First-principles data

[r2SCAN+U] Ni₃PoO₆ in R3, no. 146: me* (DOS) = 0.25 m_0, conduction band effective density of states Nc at 300 K = 3.2e+18 cm^-3, energy separation to the next conduction band of the same spin = 3.43 eV, separation between the spin-up and spin-down conduction band minima = 0.07 eV, effective mass (holes) = 3.7 m_0, density of states effective mass of holes = 3.2 m_0
[r2SCAN+rVV10] Cs4I3Br in Cmmm: me* (DOS) = 0.36 m_0, conduction band effective density of states Nc at 300 K = 5.4e+18 cm^-3, spacing of the two lowest CBs = 0.24 eV, effective mass (holes) = 5.7 m_0, density of states effective mass of holes = 6.0 m_0, VB effective density of states at 300 K = 3.7e+20 cm^-3
[r2SCAN+rVV10] NaAgIn₂S₄ in I4̄, no. 82: me* (DOS) = 0.21 m_0, conduction band effective density of states Nc at 300 K = 2.4e+18 cm^-3, spacing of the two lowest CBs = 1.80 eV, effective mass (holes) = 1.4 m_0, density of states effective mass of holes = 1.4 m_0, VB effective density of states at 300 K = 4.2e+19 cm^-3
[r2SCAN] LiTa3Ir4Sb4 in I-42m: me* (DOS) = 0.51 m_0, conduction band effective density of states Nc at 300 K = 9e+18 cm^-3, spacing of the two lowest CBs = 0.27 eV, effective mass (holes) = 0.99 m_0, density of states effective mass of holes = 3.4 m_0, VB effective density of states at 300 K = 1.6e+20 cm^-3
[r2SCAN+rVV10] Ba₂SnSb₂ in Cmc2₁, no. 36: me* (DOS) = 0.75 m_0, conduction band effective density of states Nc at 300 K = 1.6e+19 cm^-3, spacing of the two lowest CBs = 0.00 eV, effective mass (holes) = 0.26 m_0, density of states effective mass of holes = 0.49 m_0, VB effective density of states at 300 K = 8.5e+18 cm^-3
[r2SCAN] CaMgAmNbO6 in Pc: me* (DOS) = 5.4 m_0, conduction band effective density of states Nc at 300 K = 3.1e+20 cm^-3, energy separation to the next conduction band of the same spin = 0.00 eV, separation between the spin-up and spin-down conduction band minima = 1.58 eV, effective mass (holes) = 4.6 m_0, density of states effective mass of holes = 2.6 m_0
[r2SCAN+rVV10] CaPbCdCl₆ in P3̄1c, no. 163: me* (DOS) = 1.7 m_0, conduction band effective density of states Nc at 300 K = 5.8e+19 cm^-3, spacing of the two lowest CBs = 0.49 eV, effective mass (holes) = 1.4 m_0, density of states effective mass of holes = 2.2 m_0, VB effective density of states at 300 K = 8.4e+19 cm^-3
[r2SCAN] Sr₃Ir₂O₇ in P2/c, no. 13: me* (DOS) = 10 m_0, conduction band effective density of states Nc at 300 K = 8.2e+20 cm^-3, energy separation to the next conduction band of the same spin = 0.00 eV, effective mass (holes) = 0.97 m_0, density of states effective mass of holes = 4.4 m_0, VB effective density of states at 300 K = 2.3e+20 cm^-3
[r2SCAN+rVV10] CsLi₂BrCl₂ in Cmcm, no. 63: me* (DOS) = 0.42 m_0, conduction band effective density of states Nc at 300 K = 6.9e+18 cm^-3, spacing of the two lowest CBs = 0.59 eV, effective mass (holes) = 2.4 m_0, density of states effective mass of holes = 3.2 m_0, VB effective density of states at 300 K = 1.4e+20 cm^-3
[r2SCAN+rVV10] In₂GeIBrCl₂ in I4mm, no. 107: me* (DOS) = 0.89 m_0, conduction band effective density of states Nc at 300 K = 2.1e+19 cm^-3, spacing of the two lowest CBs = 0.00 eV, effective mass (holes) = 0.19 m_0, density of states effective mass of holes = 0.38 m_0, VB effective density of states at 300 K = 5.9e+18 cm^-3
[r2SCAN] alpha-zinc diphosphate: me* (DOS) = 0.44 m_0, conduction band effective density of states Nc at 300 K = 7.4e+18 cm^-3, spacing of the two lowest CBs = 1.61 eV, effective mass (holes) = 2.0 m_0, density of states effective mass of holes = 2.5 m_0, VB effective density of states at 300 K = 1e+20 cm^-3
[r2SCAN] Na₂PdSe₂ in Immm, no. 71: me* (DOS) = 2.1 m_0, conduction band effective density of states Nc at 300 K = 7.7e+19 cm^-3, spacing of the two lowest CBs = 3.49 eV, effective mass (holes) = 1.1 m_0, density of states effective mass of holes = 1.1 m_0, VB effective density of states at 300 K = 2.8e+19 cm^-3